{"formula": "W3MoC2", "sg": "P2/m, no. 10", "case": "neutral H interstitial, 36 atoms/cell", "xc": "DFT-HSE06", "near-Fermi-level density of states (DOS, window half-width ≈ 0.4 eV) [states/eV per atom]": 0.408}
{"formula": "Co2Al3", "sg": "R-3m, no. 166", "xc": "PBEsol+DMFT", "largest persistent d-electron local moment in the paramagnet [μB]": 0.312, "largest instantaneous d-shell magnetic moment [μB]": 1.402, "quasiparticle mass enhancement factor m*/m_b": 1.583}
{"formula": "CaMgIn", "sg": "Pnma, no. 62", "case": "(001) slab, thickness t = 4.4 Å", "xc": "DFT-PBEsol", "workfunction [eV]": 3.13}
{"formula": "Ta2NbP3", "sg": "R32, no. 155", "xc": "DFT-PBEsol", "wavenumber of the lowest-lying optical phonon at the Brillouin zone centre (negative if imaginary) [cm^-1]": 147.2}